DFT results

## gas-phase fragmentation of precursor ion SiCl₂(NH₂)⁺ to product ion SiCl₂⁺ and neutral NH₂
ωB97M-V//ωB97X-D3(BJ) results
remark: not checked against measurements
dissociation energy (T = 0 K): 5.36 eV

## gas-phase dissociation CoCl2(py)⁻ → CoCl(py) + Cl⁻, py: pyridine
ωB97M-V//ωB97X-D3(BJ) results
remark: not checked against measurements
dissociation energy (T = 0 K): 1.62 eV

## gas-phase dissociation Ga(SiMe3)Cl2⁺ → GaCl2⁺ + SiMe3
ωB97M-V//ωB97X-D3(BJ) results
remark: not checked against measurements
dissociation energy (T = 0 K): 2.51 eV

## gas-phase cleavage of the Si⁺–O bond in SiO⁺ to give Si⁺ and O
ωB97M-V//ωB97X-D3(BJ) results
remark: not checked against measurements
dissociation energy (T = 0 K): 4.65 eV

## the gas-phase dissociation CoOCl⁺ → CoCl + O⁺
ωB97M-V//ωB97X-D3(BJ) results
remark: not checked against measurements; unsure, as CCSD(T) disagrees; the double hybrid and the other functionals disagree; a ground state's spin is unsure
dissociation energy (T = 0 K): 6.50 eV

## gas-phase dissociation Htfac⁺ (rearranged) → tfac⁺ (rearranged) + H, parent molecule: trifluoroacetylacetone (enol), tfac: the neutral radical of the trifluoroacetylacetonato ligand
ωB97M-V//ωB97X-D3(BJ) results
remark: not checked against measurements
dissociation energy (T = 0 K): 3.57 eV

## WCl₄⁻ formation by gas-phase elimination of atomic F from WFCl₄⁻
ωB97M-V//ωB97X-D3(BJ) results
remark: not checked against measurements
dissociation energy (T = 0 K): 5.32 eV

## gas-phase dissociation Hf(NMe2)2(OH)⁺ → Hf(NMe2)2 + OH⁺
ωB97M-V//ωB97X-D3(BJ) results
remark: not checked against measurements
dissociation energy (T = 0 K): 12.78 eV

## formation of the Cl⁺ fragment ion from gaseous TaFCl₂⁺ by neutral loss of TaFCl
ωB97M-V//ωB97X-D3(BJ) results
remark: not checked against measurements; a ground state's spin is unsure
dissociation energy (T = 0 K): 10.15 eV

## gas-phase dissociation LaEtCl2⁺ → LaEtCl + Cl⁺
ωB97M-V//ωB97X-D3(BJ) results
remark: not checked against measurements
dissociation energy (T = 0 K): 10.85 eV

## gas-phase dissociation Ti(OMe)4⁺ → Ti(OMe)3 + OCH3⁺ (rearranged)
ωB97M-V//ωB97X-D3(BJ) results
remark: not checked against measurements
dissociation energy (T = 0 K): 2.13 eV

## gas-phase dissociation ScCl2(SMe)⁺ → ScCl(SMe)⁺ + Cl
ωB97M-V//ωB97X-D3(BJ) results
remark: not checked against measurements
dissociation energy (T = 0 K): 2.83 eV

## gas-phase dissociation AlMe(SH)⁻ → Al(SH)⁻ + CH3
ωB97M-V//ωB97X-D3(BJ) results
remark: not checked against measurements
dissociation energy (T = 0 K): 2.91 eV

## gas-phase dissociation SnMeEt⁻ → SnMe + C2H5⁻
ωB97M-V//ωB97X-D3(BJ) results
remark: not checked against measurements
dissociation energy (T = 0 K): 3.15 eV

## gas-phase dissociation AlMe2(CH2Ph)⁻ → AlMe(CH2Ph) + CH3⁻
ωB97M-V//ωB97X-D3(BJ) results
remark: not checked against measurements
dissociation energy (T = 0 K): 3.67 eV

## gas-phase elimination of the NH₂⁻ anion from W(NH₂)₃⁻ to leave W(NH₂)₂
ωB97M-V//ωB97X-D3(BJ) results
remark: not checked against measurements; a ground state's spin is unsure
dissociation energy (T = 0 K): 3.83 eV

## formation of the H⁺ fragment ion from gaseous HOBr⁺ by neutral loss of BrO
ωB97M-V//ωB97X-D3(BJ) results
remark: not checked against measurements
dissociation energy (T = 0 K): 7.09 eV

## formation of the F⁺ fragment ion from gaseous C₂F₅Cl⁺ by neutral loss of CF₂ClCF₂, parent molecule: chloropentafluoroethane
ωB97M-V//ωB97X-D3(BJ) results
remark: not checked against measurements
dissociation energy (T = 0 K): 10.89 eV

## RhI⁻ formation by gas-phase elimination of atomic I from RhI₂⁻
ωB97M-V//ωB97X-D3(BJ) results
remark: not checked against measurements
dissociation energy (T = 0 K): 3.80 eV

## gas-phase dissociation Ir(EtCp)(CO)⁺ → Ir(CO) + EtCp⁺
ωB97M-V//ωB97X-D3(BJ) results
remark: not checked against measurements; a ground state's spin is unsure
dissociation energy (T = 0 K): 4.48 eV

## the gas-phase dissociation RhH(chd)⁺ (rearranged) → Rh(chd)⁺ + H, chd: 1,3-cyclohexadiene
ωB97M-V//ωB97X-D3(BJ) results
remark: not checked against measurements
dissociation energy (T = 0 K): 2.36 eV

## the gas-phase dissociation InHMe⁻ → InMe + H⁻
ωB97M-V//ωB97X-D3(BJ) results
remark: not checked against measurements
dissociation energy (T = 0 K): 1.91 eV

## GeOI₂⁻(g) → GeI₂(g) + O⁻(g)
ωB97M-V//ωB97X-D3(BJ) results
remark: not checked against measurements
dissociation energy (T = 0 K): 4.71 eV

## gas-phase elimination of the NH₂⁻ anion from TaF₄(NH₂)⁻ to leave TaF₄
ωB97M-V//ωB97X-D3(BJ) results
remark: not checked against measurements
dissociation energy (T = 0 K): 4.34 eV